Computed values

F–Si(100)(2×1) with one Si–F bond per dimer atom, surface Si atom (bonded to H and 3 Si; 1.5 Å below the adsorbate-free surface's top heavy atom) beside reacted trisilylamine (split into FH8NSi3 (with F from the slab, with no bond to the surface) and H (on Si)), coverage 0.85 per nm²; PBEsol ΔSCF on r²SCAN+rVV10 geometries (remark: its lab check passed, but had no case like this; other products may be lower); Si 2p3/2 binding energy (referenced to the vacuum level of the adsorbate-free surface, calibrated to one measured line) 105.66 eV; Si 2p3/2 CLS relative to the substrate component 0.03 eV